{"formula": "orthorhombic NbPt(100) slab", "sg": "Pmma, no. 51", "xc": "r2SCAN", "surface energy [J/m²]": 2.30}
{"formula": "monoclinic Sn2Nb2O7(11-1) slab", "sg": "C2/m, no. 12", "xc": "r2SCAN", "surface energy [J/m²]": 0.28}
{"formula": "tetragonal RbNa2PO4", "sg": "I-42m, no. 121", "xc": "r2SCAN", "magnetic moment [μB per atom]": 0.00}
{"formula": "tetragonal Tl4TiO4(111) slab", "sg": "P42/n, no. 86", "xc": "r2SCAN+rVV10", "surface energy [J/m²]": 0.37}